{"compound": "Ce2SnSiO8", "space_group": "I-4m2", "system": "-1% biaxial strain in the (110) plane", "method": "PBE", "calculated VBM–CBM gap [eV]": 1.39}
{"compound": "SnGeSi2O8", "space_group": "Pm", "system": "+0.8% uniaxial strain along [001]", "method": "MACE-MPA-0 (machine-learned potential)", "elastic strain energy [meV atom⁻¹]": 0.427, "applied uniaxial stress (σ > 0 for tension) [GPa]": 1.800}
{"compound": "SnGeC14", "space_group": "P-4m2", "system": "+0.5% biaxial strain in the (001) plane", "method": "PBE", "lowest zone-center optical phonon frequency (negative if imaginary) [cm-1]": 219.0, "one-third of the trace of the high-frequency dielectric tensor": 7.144}
{"compound": "Co2Ni2GeSi3", "space_group": "Pm", "system": "-1.5% biaxial strain in the (001) plane", "method": "vdW-DF", "density of states within about 0.2 eV of the Fermi energy [states/eV per atom]": 0.408, "elastic strain energy [meV atom⁻¹]": 4.869, "mean in-plane stress (negative in compression) [GPa]": -4.086}
{"compound": "CdHgSTe", "space_group": "P4/mmm", "system": "at 3 GPa", "method": "PBEsol", "a-axis length [Å]": 3.996, "length of lattice vector c [Å]": 5.743, "volumetric mass density [g/cm^3]": 8.556, "mean nearest-neighbour distance [Å]": 2.826, "shortest Hg–neighbor distance in the first coordination shell [Å]": 2.826, "first-shell Hg bond distance (max.) [Å]": 2.872}
{"compound": "MnVP2", "space_group": "P-3m1", "method": "PET-OMat-S (machine-learned potential)", "remark": "without LO-TO splitting", "top zone-centre optical mode [cm-1]": 383}
{"compound": "MgMnAs2", "space_group": "R3m", "method": "LDA", "atomic volume [Å3/atom]": 21.7}
{"compound": "Li2Pt7Pd7", "space_group": "C2", "method": "PBEsol", "shortest Pd–neighbor distance in the first coordination shell [Å]": 2.689, "first-shell Pd bond distance (max.) [Å]": 2.749}
{"compound": "GaAl2Sb3", "space_group": "P3m1", "system": "+2.4% biaxial strain in the (10-10) plane, other dimensions held", "method": "PBEsol", "calculated minimum direct energy gap [eV]": 0.203}
{"compound": "CsRbIn2Cl6", "space_group": "F-43m", "method": "r2SCAN", "volumetric mass density [g/cm^3]": 3.326, "mean nearest-neighbour distance [Å]": 2.845, "a-axis length [Å]": 10.97, "⟨d⟩ from the In site to its 6 NNs [Å]": 2.742}
{"compound": "Cs4InNbBr12", "space_group": "R-3m", "method": "PBEsol", "hole eff. mass (directional harmonic avg.) [m_0]": 2.224}
{"compound": "In3Ga2AlP6", "space_group": "C222", "system": "on the lattice of In3Ga2AlAs6", "method": "HSE06+D3(BJ)-ATM", "calculated minimum direct energy gap [eV]": 1.340}
{"compound": "Nb2CS MAX phase", "space_group": "P63/mmc", "method": "MACE-MPA-0 (machine-learned potential)", "atomic volume [Å3/atom]": 13.9}
{"compound": "GeSe2", "space_group": "Fdd2", "system": "+2.25% biaxial strain in the (001) plane", "measured": "unstrained GeSe2 (amorphous): optical gap 2.24 eV (298 K, approximate)", "method": "HSE06", "calculated VBM–CBM gap [eV]": 2.49}
{"compound": "Nb4TaC2N3", "space_group": "P-6m2", "method": "rSCAN", "density of states within about 0.2 eV of the Fermi energy [states/eV per atom]": 0.434}
{"compound": "Pb2HfTiO6", "space_group": "P4/mmm", "system": "at 4.5 GPa", "method": "PBEsol", "volume strain εV [%]": -2.302}